{"compound": "Si vacancy with added 3 H near the interface of HfO2/SiO2 on Si(001)", "system": "3.0 Å deep in Si, interface 1, top SiO₂/Si(001) interface", "method": "HISS", "remark": "one site in one model; a nearby site is lower; a lower state of another sort isn't counted; not checked against measurements", "passivation reaction energy (negative if exothermic) exchanging atoms with H2 molecules (Fermi level at mid-gap of Si) [eV]": -3.12}
{"compound": "O vacancy with added 2 H near the interface of SiO2 on Si(001) (model 3)", "system": "within non-crystalline SiO₂, 1.8 Å from interface no. 1", "method": "DFT (r2SCAN)", "remark": "one site in one model; its depth differs with its charge; not checked against measurements", "passivation reaction energy (negative if exothermic) exchanging atoms with H2 molecules (Fermi level at mid-gap of Si) [eV]": -0.77}
{"compound": "In_Si + H near the Si₄O₅N₂/Si(001) interface", "system": "located in Si, interface 1 at a distance of 3.4 Å", "method": "DFT (r2SCAN)", "remark": "one site in one model; not checked against measurements", "passivation reaction energy (negative if exothermic) exchanging atoms with H2 molecules (Fermi level at mid-gap of Si) [eV]": 0.16}
{"compound": "Ga vacancy-H complex in the near-interface region of Al₂O₃ on (0001) GaN", "system": "at a depth of 0.8 Å in GaN, measured from interface 1 between its Ga face (0001) and Al₂O₃", "method": "hybrid DFT (HSE06)", "remark": "one site in one model; the defect moves or rebonds away from this site; includes a wider rearrangement of the stack; not checked against measurements", "passivation reaction energy (negative if exothermic) exchanging atoms with H2 molecules (Fermi level at mid-gap of GaN) [eV]": -2.49}
{"compound": "C on N's site with added H near the interface of Si3N4 on the polar faces of GaN", "system": "3.9 Å into the GaN from interface 1, the Ga face, (0001), of GaN against Si3N4", "method": "hybrid DFT (HSE06)", "remark": "one site in one model; not checked against measurements", "passivation reaction energy (negative if exothermic) exchanging atoms with H2 molecules (Fermi level at mid-gap of GaN) [eV]": -0.38}
{"compound": "oxygen vacancy with incorporated hydrogen near the interface between amorphous HfO₂ and the amorphous SiO₂ beneath it", "system": "within non-crystalline SiO₂, 0.8 Å from interface no. 1", "method": "hybrid DFT (HSE06)", "remark": "one site in one model; not checked against measurements", "passivation reaction energy (negative if exothermic) exchanging atoms with H2 molecules (Fermi level at mid-gap of amorphous HfO2) [eV]": 0.13}
{"compound": "indium vacancy with incorporated hydrogen near the interface between amorphous HfO₂ and the amorphous In₂O₃ beneath it", "system": "within non-crystalline In₂O₃, 0.8 Å from interface no. 1", "method": "DFT (r2SCAN)", "remark": "one site in one model; not checked against measurements", "passivation reaction energy (negative if exothermic) exchanging atoms with H2 molecules (Fermi level at mid-gap of amorphous In2O3) [eV]": -2.46}
{"compound": "O dangling bond (backed by one Ge) with added H near the interface of GeO2 on Ge(001)", "system": "within non-crystalline GeO₂, 5.0 Å from interface no. 2", "method": "DFT (r2SCAN)", "remark": "one site in one model; a lower structure may be missing; not checked against measurements", "passivation reaction energy (negative if exothermic) exchanging atoms with H2 molecules (Fermi level at mid-gap of Ge) [eV]": -2.51}